First-principles data

Pb2S5 (space group P1) was studied in r2SCAN+rVV10, where its crystallographic density D<sub>x</sub> equals 5.58 g/cm³, its formation energy ΔE<sub>cp</sub> relative to the most competing phases equals 92 meV per atom and its crystal binding energy relative to isolated atoms equals 3.37 eV/atom.

Mn<sub>2</sub>Co<sub>3</sub>Ge (space group P-3m1) was studied in r²SCAN, where its crystallographic density D<sub>x</sub> equals 8.66 g/cm³, its formation energy ΔE<sub>cp</sub> relative to the most competing phases equals 19 meV per atom, its crystal binding energy relative to isolated atoms equals 4.31 eV/atom and its D(E<sub>F</sub>) equals 0.45 per eV per atom.

Within r²SCAN, GdCoSn<sub>2</sub> (space group Cmcm) is found to have a crystallographic density D<sub>x</sub> of 8.95 g/cm³, a formation energy ΔE<sub>cp</sub> relative to the most competing phases of 77 meV per atom, a crystal binding energy relative to isolated atoms of 4.20 eV/atom and a D(E<sub>F</sub>) of 0.35 per eV per atom.

Within r²SCAN, AuInF<sub>6</sub> (space group P-1) (non-spin-polarized) is found to have a crystallographic density D<sub>x</sub> of 6.07 g/cm³ and a crystal binding energy relative to isolated atoms of 3.29 eV/atom.

Within r²SCAN, CaFe<sub>4</sub>As<sub>3</sub> (space group Pnma) is found to have a crystallographic density D<sub>x</sub> of 6.11 g/cm³, a formation energy ΔE<sub>cp</sub> relative to the most competing phases of 5 meV per atom, a crystal binding energy relative to isolated atoms of 4.06 eV/atom and a D(E<sub>F</sub>) of 0.49 per eV per atom.

Y<sub>2</sub>IrGa<sub>3</sub> (space group Pmc2<sub>1</sub>) was studied in r2SCAN+rVV10, where its crystallographic density D<sub>x</sub> equals 8.31 g/cm³, its formation energy ΔE<sub>cp</sub> relative to the most competing phases equals 29 meV per atom, its crystal binding energy relative to isolated atoms equals 5.07 eV/atom and its D(E<sub>F</sub>) equals 0.45 per eV per atom.

Within r2SCAN+U, 4H-BaMnO<sub>3</sub> (space group P6<sub>3</sub>/mmc) is found to have a crystallographic density D<sub>x</sub> of 6.26 g/cm³ and a formation energy ΔE<sub>cp</sub> relative to the most competing phases of 10 meV per atom. In experiments on BaMnO3 (β, hexagonal, P63/mmc), the density is 6.11 g/cm³ (X-ray density).

Ti<sub>3</sub>Cr<sub>2</sub>Ge<sub>3</sub> (space group P6<sub>3</sub>/mcm) (non-spin-polarized) was studied in r2SCAN+rVV10, where its crystallographic density D<sub>x</sub> equals 6.78 g/cm³, its crystal binding energy relative to isolated atoms equals 4.76 eV/atom and its D(E<sub>F</sub>) equals 0.539 per eV per atom.